{"compound": "N(CH3)2* + NH3* → HN(CH3)2* + NH2* on Mo(111)", "method": "RPBE//rev-vdW-DF2", "remark": "not checked against measurements", "reaction energy relative to isolated adsorbed species, without coadsorbate interactions [eV]": -0.29}
{"compound": "CH3N(C)CH* → CH3NC* + CH* on Ru(0001)", "method": "r2SCAN+rVV10//rev-vdW-DF2", "remark": "not checked against measurements", "reaction energy relative to isolated adsorbed species, without coadsorbate interactions [eV]": -0.79}